Simulation summary

* Ba₂SO (space group P4̄m2): RPA@r2SCAN (remark: doubtful: it includes the strain energy of another functional's geometry) ΔH_mix relative to BaO (F4̄3m) and BaS (F4̄3m) 48.66 meV per atom
* SnBiTe₃ (tin bismuth telluride) (space group P3̄1m): rev-vdW-DF2 formation enthalpy -0.15 eV/atom
* Hf₂TaGe₆ (hafnium tantalum germanide) (space group C222), (001) surface, 20.7 Å thin film: PBEsol N(E) within ~0.2 eV of E_F 0.394 states/eV per atom
* intermetallic NiCu₅(112̄0) surface (space group P3̄m1), 6.3 Å thin film: WC net magnetization 0.06 μB per atom
* double perovskite La₂ZnRhO₆(010) surface, 5.7 Å thin film: PBEsol work function 4.95 eV
* GaAlBSb₃ (space group Cm): r2SCAN+D3(BJ) mean atomic volume 24.8 Å3/atom
* TiTaSb (titanium tantalum antimonide) (space group I4/mmm), neutral missing titanium atom, 30-atom supercell: TM N(E) within ~0.4 eV of E_F 0.664 states/eV per atom
* NbAu4 (space group R-3m), (0001) surface, 11.9 Å film: r2SCAN surface energy σ 0.67 J/m²
* intermetallic Pt₅Ni (space group Pm): LDA net magnetization 0.23 μB per atom
* stannite Cu₂CdSnS₄ (space group I4̄2m), thallium incorporated on the cadmium sublattice, 1 of 4 replaced: r2SCAN a-axis length 5.636 Å, c lattice constant 10.85 Å, mean dopant–neighbour distance over the 4 closest atoms 2.735 Å, relative change in volume per atom 1.650 %
* Li₄CuNCl₂(100) surface (space group Immm), 3.6 Å thin film: r2SCAN mean nearest-neighbour distance 1.964 Å, slab thickness between the outermost nuclei 4.880 Å, shortest nearest-neighbor distance 1.734 Å
* Mn₂SCl₂ (space group C2/m), neutral antisite sulfur on the chlorine sublattice, 30-atom supercell: optB86b-vdW+U total magnetization of the cell 1 μB, maximum spin magnetic moment on a single atom 4.588 μB
* ScBiS₂ (scandium bismuth sulfide) (space group P1), neutral hydrogen interstitial, vs. pure elements, 32 atoms/cell: PET-OMAD-S (machine-learned potential) defect formation energy -0.02 eV
* intermetallic FeIr₂Ni₈ (space group C2/m): HSE06 net magnetization 1.03 μB per atom
* Sc₇Ga₅Ge₆O₃₀ (space group P1): AM05 (remark: doubtful) hole effective mass m_h* harmonically averaged over directions 3.163 m_0
* Sc₄N₂Te₃ (space group Pnma): r2SCAN a-axis length 6.839 Å, unit cell dimension b 11.24 Å, c lattice constant 10.62 Å
* BeCu₂Br₄ (beryllium copper bromide) (space group I4̄2m), sulfur incorporated on the bromine sublattice, 1 of 20 replaced: DD-PBE0 calculated largest eigenvalue gap in the neighborhood of the Fermi level 2.555 eV, calculated gap between the highest occupied and lowest unoccupied levels 1.737 eV, total magnetization of the cell 1 μB, maximum spin magnetic moment on a single atom 0.278 μB
* intermetallic CaLa₂Pd(110) surface (space group Pnma), 9.0 Å thin film: r2SCAN-L work function 2.72 eV
* BaV2F6 (space group P-31m), (11-20) surface, 11.0 Å film: r2SCAN (remark: not the ground state) calculated E_gap 1.18 eV
* intermetallic Ti₃Pd₇(100) surface (space group C2/m), 6.9 Å thin film: PBEsol surface energy σ 2.11 J/m²
* CuCd2GaTe4 (space group I-42m), Al substituting for Cd, 1 in 8: r2SCAN a-axis length 6.279 Å, c lattice constant 12.62 Å, mean dopant–neighbour distance over the 4 closest atoms 2.667 Å, relative change in volume per atom -0.126 %
* La₂CoNiO₆ (lanthanum cobalt nickel oxide) (space group R3̄): r2SCAN maximum spin magnetic moment on a single atom 1.470 μB, N(E) within ~0.2 eV of E_F 0.657 states/eV per atom
* FeRhAl2 (space group P4/mmm), (110) surface, 4.1 Å film: r2SCAN N(E) within ~0.2 eV of E_F 0.505 states/eV per atom, spin polarization P close to the Fermi level -11.14 %, maximum spin magnetic moment on a single atom 2.566 μB
* Ba₂SrIn₃Sn₃H₃ (space group R3): r2SCAN0 (remark: doubtful: it includes the strain energy of another functional's geometry) ΔH_mix relative to BaInSnH (P3m1) and SrInSnH (P3m1) 0.418 meV per atom
* ordered MgIn₁.₅Ga₀.₅O₄ (space group R3̄m), neutral antisite gallium on the indium sublattice, vs. pure elements, 56 atoms/cell: PET-OMat-S (machine-learned potential) defect formation energy -0.72 eV
* AgCuF₆ (silver copper fluoride) (space group R3̄): HISS maximum spin magnetic moment on a single atom 1.332 μB
* BaSrSbCl (space group R3m): r2SCAN a-axis length 4.884 Å, c lattice constant 21.84 Å, density 4.220 g/cc, mean nearest-neighbour distance 3.321 Å, average distance from Sb to its 6 nearest neighbors 3.323 Å
* La₂Ru₃RhGe₄ (lanthanum ruthenium rhodium germanide) (space group P4̄m2), neutral native lanthanum interstitial, 30-atom supercell: PBEsol N(E) within ~0.4 eV of E_F 0.467 states/eV per atom
* CaMo₆S₈ (calcium molybdenum sulfide) (space group R3̄), chlorine incorporated on the sulfur sublattice (next to 1 Ca and 3 Mo), 1 of 16 replaced: r2SCAN a-axis length 9.242 Å, c lattice constant 11.39 Å, mean dopant–neighbour distance over the 4 closest atoms 2.551 Å, relative change in volume per atom 0.117 %
* Sr₂CdAsSb (space group Cmc2₁), silicon incorporated on the antimony sublattice, 1 of 6 replaced: r2SCAN a-axis length 4.519 Å, unit cell dimension b 17.19 Å, c lattice constant 8.050 Å, mean dopant–neighbour distance over the 8 closest atoms 3.187 Å, relative change in volume per atom -0.889 %
* intermetallic La₆GaSn₂, thin (101̄0)-oriented layer, approximately 7 Å thick, indexed in the ordered unit cell, with Ce on the outermost La sites: PBEsol calculated E_gap 0.00 eV
* Mg4PdBi (space group C2/c): r2SCAN+SOC N(E) within ~0.4 eV of E_F 0.310 states/eV per atom